We ran DFT (r2SCAN) on CuZrSi (Pnma, orthorhombic) and found that its a-axis lattice constant is 6.509 Å, its b lattice parameter is 3.922 Å, its lattice parameter c is 7.253 Å, its crystal density is 6.560 g cm⁻³, its mean NN distance is 2.499 Å and its closest atom–atom distance is 2.361 Å.
When a (001)-oriented surface of trirutile zinc tantalate (9.2-Å-thick slab) is calculated with OFR2, the CBM depth below vacuum is 4.62 eV.
We ran r2SCAN+SOC on a (110)-oriented surface of MnP-type platinum monogermanide (7.8-Å-thick slab) and found that its N(E) within ~0.2 eV of EF is 0.392 states/eV per atom.
When the (010) surface of HfNb3CN2 (Imm2) (11.1 Å film) is calculated with r2SCAN+rVV10, the N(E) within ~0.2 eV of EF is 0.433 states/eV per atom.
We ran HISS on Cu2La2O5 (Cm, monoclinic) and found that its max. atomic spin moment ms is 0.799 μB.
We ran DFT (r2SCAN) on a Pt-on-Ga substitution (Pt_Ga) in wurtzite gallium arsenide (P6_3mc, hexagonal) (Pt doping level: 2.78%) (remark: doubtful) and found that its total spin moment per cell is 0.500 μB and its max. atomic spin moment ms is 0.103 μB.
When B1 lanthanum monotelluride is calculated with r2SCAN+SOC, the calculated energy gap is 0.00 eV. In the lab, LaTe (Fm-3m) shows a band gap of 0 eV (NaCl type, a metal, no gap).
We ran DFT-PBEsol on a (001)-oriented surface of PdYMg (Pnma, orthorhombic) (8.6-Å-thick slab) and found that its N(E) within ~0.2 eV of EF is 0.851 states/eV per atom.